Simulation summary

According to LAK on r2SCAN geometries, an O atom (bonded to 1 In, 2 Ga and 1 Zn; 3.20 Å from the defect) at an O vacancy holding one H (charge +1; as H on metal; the missing O was bonded to 3 In; nearest metals In at 2.1 Å, In at 2.1 Å, In at 2.2 Å, Zn at 2.9 Å and Ga at 3.4 Å) in amorphous InGaZnO4 (cooled at 3 K/ps) (remark: such values missed their lab check; a learned potential made the glass; the sign means little, as η is near 1) has a quadrupole coupling C_Q of ¹⁷O of 1.47 MHz.
At the optB88-vdW//rev-vdW-DF2 level, the reaction 2 Ru(dmbd)(CO)3(g) + 9 SiH2Cl2(g) → Ru2Si3(s) + 6 SiHCl3(g) + 4 CH3CCH(g) + 6 CO(g) + 8 H2(g) (dmbd: 2,3-dimethylbutadiene) (remark: this method missed its lab check, putting depositions too far uphill) shows an electronic reaction energy of 9.85 eV, a reaction free energy with each gas at 1 bar (200 °C) of 0.31 eV, a reaction free energy with each gas at 1 bar (300 °C) of -1.41 eV and a reaction free energy with each gas at 1 bar (400 °C) of -3.13 eV.
According to PBE0-D3(BJ), the gas-phase reaction YCl2(NMe2) → YCl2 + NMe2 has a Y-N distance to the leaving ligand in the reactant of 2.090 Å, a total Wiberg-Mayer bond order to the leaving ligand of 1.02, a relaxed force constant of the bond that breaks of 270 N/m, a Bader charge on the leaving ligand in the reactant of -0.61 e and an electronic dissociation energy to unrelaxed fragments of 369 kJ/mol.
According to BEEF-vdW on rev-vdW-DF2 geometries, an ordered monolayer of the alcohol C12H26O (R-OH → RO* + H*, R = dodecyl, H* on a surface anion) on bare anatase TiO2(101) (2.58 molecules per nm², 1 per cell) (remark: not checked against measurements; protons moved, so the layer isn't quite the equation's product) has a reaction energy per molecule (from the uncoated surface and the gas, negative if favourable) of -1.49 eV.